With HSE06, we obtain for CsPo (space group Pbam) a largest Po–ligand distance in the first coordination shell of 2.980 Å.
Calculations on Rb2CuPo2 (space group Ibam, orthorhombic) with r2SCAN yield a largest Po–ligand distance in the first coordination shell of 2.713 Å.